Calculated properties

InBSb<sub>2</sub> in P3m1, trigonal; PET-OMat-S (machine-learned potential); lowest optical phonon frequency at Γ (imaginary shown as negative) 44.21 1/cm
PtS<sub>2</sub> (platinum disulphide) in P-3m1, trigonal, (0001) in-plane biaxial strain of +2%, no out-of-plane cell relaxation; PET-MAD-S 1.6+D3(BJ) (machine-learned potential) (remark: doubtful: it relaxed to a cell whose proportions differ from the given one's by over 8%); lowest optical phonon frequency at Γ (imaginary shown as negative) 297.4 1/cm
Bi<sub>3</sub>V<sub>3</sub>N<sub>8</sub> in Pm, monoclinic; PET-OMat-S (machine-learned potential); lowest optical phonon frequency at Γ (imaginary shown as negative) 47.70 1/cm
SnSi4Ge5 in R3m; MACE-MPA-0 (machine-learned potential); lowest optical phonon frequency at Γ (imaginary shown as negative) 43.55 1/cm
IrAl2 in I4/mmm; DFT (PBEsol); lowest optical phonon frequency at Γ (imaginary shown as negative) 206.6 1/cm
2H-aluminum monophosphide, +1% [1-100] uniaxial strain; GFN1-xTB (tight binding); lowest optical phonon frequency at Γ (imaginary shown as negative) 93.64 1/cm
WMoS<sub>2</sub>Se<sub>2</sub> in P-6m2, hexagonal, -1.5% biaxial strain parallel to (0001); PBE+D3(BJ); lowest optical phonon frequency at Γ (imaginary shown as negative) 34.03 1/cm
GaAlP2 in P3m1, at 8 GPa; PET-OMAD-S (machine-learned potential); lowest optical phonon frequency at Γ (imaginary shown as negative) 53.59 1/cm
LiPdIn<sub>2</sub> in Fm-3m, cubic; r2SCAN meta-GGA; lowest optical phonon frequency at Γ (imaginary shown as negative) 118.8 1/cm
α-titanium nitride bromide, -1.5% [001] uniaxial strain; vdW-DF-C09; lowest optical phonon frequency at Γ (imaginary shown as negative) 78.39 1/cm
RbAlSiO4 in P63; SevenNet-l3i5 (machine-learned potential); lowest optical phonon frequency at Γ (imaginary shown as negative) 63.67 1/cm
Mg4As2O9 in P-3c1; PET-MAD-S 1.6 (machine-learned potential); lowest optical phonon frequency at Γ (imaginary shown as negative) 99.37 1/cm